DFT results

| Crystal | Symmetry | System | Functional | Remark | Result |
|---|---|---|---|---|---|
| sublimation In2(C8H18As)2(Et)4(s) → In2(C8H18As)2(Et)4(g) (C8H18As has SMILES CC(C)(C)[As-]C(C)(C)C) | - | molecular crystal, space group P2/c, Z = 2 in the primitive cell | rev-vdW-DF2 | this method missed its lab check on differences between like compounds; this functional's sublimation energies depend on the pseudopotentials | electronic sublimation energy (no vibrational corrections) 156.0 kJ mol⁻¹; estimated sublimation enthalpy ΔH_sub at 298 K (static ΔE_sub − 2RT) 151.0 kJ mol⁻¹; crystal dissociation energy into unrelaxed monomers 163.6 kJ mol⁻¹; ΔE_relax (isolated molecule, crystal geometry → optimized geometry) -7.6 kJ mol⁻¹ |
| zinc-blende GaAs | - | Ni replacing Ga (Ni(Ga)), total spin moment of 3 μB in the 0 charge state and 2 μB in the -1 charge state | HSE06 hybrid DFT | a real capture probably passes through an excited state; from an extrapolated curve; such barriers missed their lab check, and real ones can be far lower | classical thermal barrier for electron capture from the 1D configuration-coordinate model, starting charge state 0 2.05 eV; ΔEb for e⁻ capture (Marcus), initial charge state 0 2.02 eV; Marcus barrier for valence-band hole capture by the -1 charge state 0.00 eV |
| amorphous ternary oxide containing indium and zinc in a mole ratio of 5 to 1 | - | O atom (bonded to 3 In and 1 Zn; 2.99 Å from the defect) at an O vacancy holding two H (charge +2; as one H on metal and a hydroxyl; the missing O was bonded to 4 In and 1 Zn; nearest metals Zn at 2.0 Å, In at 2.3 Å, In at 2.6 Å, In at 2.7 Å and In at 2.8 Å) | HSE06 on r²SCAN geometries | such values missed their lab check; a learned potential made the glass; the sign means little, as η is near 1 | ¹⁷O quadrupolar coupling constant C_Q -2.03 MHz |
| post-reaction complex of the ligand exchange TiCl₄ + Zn(C₂H₅)₂ → Ti(C₂H₅)Cl₃ + Zn(C₂H₅)Cl in the gas phase | - | in the singlet electronic state | ωB97X-D3(BJ) | - | distance between the Zn and Cl atoms that become bonded in the reaction 2.30 angstrom; Mayer bond order of the Zn–Cl bond formed in the reaction 0.54 |
| Si0.5Ge0.5(100)-(2×1), with one Cl on each dimer atom | - | etch step (*Ge)2(*SiCl)GeCl + HCl(g) → (*Ge)2GeCl2 + *SiHCl (HCl breaking the Ge-Si dimer bond), at the Ge that starts bonded to Cl at 2.16, Ge at 2.44, Ge at 2.45 and Si at 2.47 Å, whose 2.47 Å bond breaks, 1.22 nm² cell | HSE06-D3(BJ)//r²SCAN+rVV10 | its k-points omit Γ, so the gap may be too wide; one random arrangement of the alloy | calculated pre-reaction bandgap of the thin slab with surface states 1.89 eV; E_HOMO − E_vac of the slab before reaction -6.61 eV; vacuum-aligned LUMO level of the starting slab -4.71 eV; calculated transition-state bandgap of the thin slab with surface states 1.79 eV; calculated post-reaction thin-slab bandgap (products adsorbed, surface states included) 1.93 eV |
| aqueous conversion of [Ce(OH)3(H2O)3] (distorted octahedral, doublet) to [Ce(OH)3(H2O)] (tetrahedral, doublet) | - | balanced with H2O(l) | r²SCAN-D4/SMD//B3LYP-D4 with no outer waters | not checked against measurements; Ce's f orbital was held fixed, which can move it by several kJ/mol | standard Gibbs energy difference (products − reactants) at 25 °C 3.2 kJ mol⁻¹ |
| polar orthorhombic (Pca21) ZrO₂ with Mg on 3.12% of the cation sites and compensating vacancies on 1.56% of the O sites | - | -1% biaxial strain relative to the polar phase's (111) plane, lowest-energy orientation for this phase, one Zr₃₁MgO₆₃ SQS cell | r²SCAN+rVV10 | - | unit-cell volume per cation site 33.55 Å³; average in-plane stress (positive = tensile, negative = compressive) -3.4 GPa |
| cubic BN | - | vacancy-H pair (V(N)–Hᵢ), in the q = 0 charge state | r2SCAN meta-GGA | such values missed their lab check, which had only other elements | initial-state B 1s core-level shift ΔEB with respect to the perfect crystal for the atom at 1.4 Å from the defect centre -2.34 eV; initial-state B 1s core-level binding-energy shift relative to the perfect crystal, averaged over 3 atoms 1.8 Å from the defect center 0.14 eV; initial-state B 1s core-level binding-energy shift relative to the perfect crystal, averaged over 3 atoms 3.7 Å from the defect center -0.26 eV |
| m-HfO₂ | - | Mo in an interstitial position (Moᵢ), total spin moment of 2 μB in the +4 charge state and 1 μB in the +3 charge state | DD-r²SCAN | the spin is unsure; an unsure charge correction; the host also self-traps holes; such values missed their lab check | vertical transition energy for radiative hole capture, initial charge state +3 1.56 eV; vertical photoionization energy for hole emission from charge state +4 3.31 eV |
| α-Al₂O₃ | - | As replacing Al (As(Al)), charge -3, spin 1/2, about C1 symmetry, nucleus: Al with 6 O at 1.83 to 1.98 Å, 4.56 Å from the atom with the most spin | HSE06 hybrid DFT | this charge is never the stable one; the isotropic part lacks core polarization | smallest-magnitude principal value of the ²⁷Al hyperfine tensor 21.8 MHz; principal ²⁷Al hyperfine coupling of second-largest magnitude 22.0 MHz; largest-magnitude principal value of the ²⁷Al hyperfine tensor 25.8 MHz |
| amorphous mixed oxide of indium, gallium and zinc in the atomic proportions 2:1:2 | - | In atom (bonded to 5 O at 2.04 to 2.36 Å), melt-quench model no. 3, without defects | r²SCAN with semicore states | such values missed their lab check, which had only other elements; a learned potential made the glass | ¹¹⁵In NMR quadrupolar coupling parameter C_Q -206 MHz |
| Cd₅Au₃ | I4/mcm | crystal structure from r2SCAN | HSE06 + Boltzmann transport with a constant mean free path | the same calculation in r2SCAN missed its lab check | apparent carrier concentration from the magnitude of the mean Hall coefficient at 295 K 1.22 ×10²² cm⁻³; μH/λ at 295 K (mean free path λ in nm) 2.14 cm²/Vs |
| gaseous ZnH(SiMe3) | - | name: hydrido(trimethylsilyl)zinc | ωB97M-V without VV10//ωB97X-D3(BJ) | - | dipole moment 0.96 D |
| Si vacancy with added 4 H near the interface of SiO2 on Si(001) (model 3) | - | depth in Si = 3.4 Å, relative to interface 1 | HSE06 hybrid DFT | one site in one model; includes a wider rearrangement of the stack; not checked against measurements | binding energy (positive if bound) relative to 4 free H atoms (Fermi level at the CBM of Si) 11.60 eV |
| deprotonation of [Co(H₂PO₄)(H₂O)₅]²⁺ in water to give [Co(HPO₄)(H₂O)₅]⁺ and H⁺ | - | ligand, in any protonation state: phosphate | r²SCAN-D4/SMD//B3LYP-D4 with 12 explicit outer waters | the same calculation in ωB97M-V/SMD missed its lab check; the method's mean absolute error on like measurements is 2.6 log units; a structure keeps a stray imaginary mode | acid dissociation constant (pKa) at 25 °C -2.3 |
| amorphous InGaZnO₄ (a-InGaZnO₄) | - | O atom (bonded to 2 In and 2 Zn; 2.60 Å from the defect) at an O vacancy holding one H (charge -1; as H on metal; the missing O was bonded to 3 In and 1 Zn; nearest metals Zn at 1.6 Å, In at 2.0 Å, In at 2.3 Å, In at 2.5 Å and Ga at 3.6 Å) | LAK on r²SCAN geometries | such values missed their lab check; a learned potential made the glass; metals trap two of the electrons, and in HSE06 such forms are almost never as stable as charge +1 | ¹⁷O quadrupolar coupling constant C_Q -2.11 MHz |
| clean RuAl(110) | - | O atom (in Cl2MoO2; bonded to Mo, and to Al of the surface) of reacted MoO2Cl2 (split into Cl2MoO (on Al and Ru) and O (on Al and Ru)), coverage = 1.00/nm2 | r²SCAN ΔSCF on r²SCAN+rVV10 geometries | its lab check passed, but had no case like this; other products may be lower | O 1s XPS peak position on a Fermi-referenced binding-energy scale calibrated with one measured line 530.18 eV |
| scission of the Si-N bond of Si(NHSiH₃)(NH₂)₂-NHSiH₃ (a Si3N4 model cluster) by OH⁻ in aqueous solution | - | 1 M etchant, 3 more waters treated explicitly, associative channel, distinct from the lowest-lying path found | r²SCAN-D4/SMD//B3LYP-D4 | this method missed its lab check; ωB97M-V's Si-N barriers are far below those from measured etch rates | Gibbs free energy barrier at 25 °C (largest rise from the reactants or any preceding minimum) 55.8 kJ mol⁻¹ |
| Langmuir–Hinshelwood step cyclo[CCH(O)CHCHCHCH₂](a) + O(a) → cyclo[CCH(O)CHCHCHCH](a) + OH(a) over Rh(211) | - | - | harmonic transition-state theory on rev-vdW-DF2 | this method missed its lab check on barriers | common logarithm of the rate constant of the forward reaction in s⁻¹ per site, at 200 °C and unit coverages -0.2; common logarithm of the rate constant of the forward reaction in s⁻¹ per site, at 300 °C and unit coverages 2.1; common logarithm of the rate constant of the forward reaction in s⁻¹ per site, at 400 °C and unit coverages 3.7; common logarithm of the rate constant of the back reaction in s⁻¹ per site, at 300 °C and unit coverages -2.0 |
| (31-43) TB in hcp-Os | - | - | LAK + Landauer transport | the same calculation in r2SCAN missed its lab check | resistance-area product 0.993 fΩ m²; average probability of electron reflection 55.7 %; conductance per area from the Landauer formula 0.5613 ×10¹⁵ S/m² |
| a free-standing (110) film of 4 cation layers cut from rutile (P42/mnm) SnO2 | - | 2×1 cell, with 1 NH3 taken up on each face per 43 Å² cell | r²SCAN+rVV10 | the same calculation in HSE06 missed its lab check; sensitive to the arrangement of H; the k-mesh can miss a band edge | IE from the bulk valence band edge (two-face mean) 6.34 eV |
| gas-phase dissociation SeMe(iPr)⁺ → SeMe + iPr⁺ | - | - | ωB97M-V//ωB97X-D3(BJ) | not checked against measurements | fragmentation energy at 0 K 1.70 eV |
| reaction ZrH₂F₂⁺(g, rearranged) → ZrHF₂⁺(g) + H(g) | - | - | ωB97M-V//ωB97X-D3(BJ) | not checked against measurements | fragmentation energy at 0 K 2.22 eV |
| Ir atom occupying an Ta site in amorphous Ta₃₆Si₁₄N₅₀ | - | arithmetic mean over sites | PBEsol on r²SCAN geometries | not checked against measurements; a learned potential made the glass; some hops end in hardly any well; only 1 site gave a value; sites were chosen for an easy hop of the host's atom | migration energy for exchange with a neighbouring Ta vacancy 1.81 eV |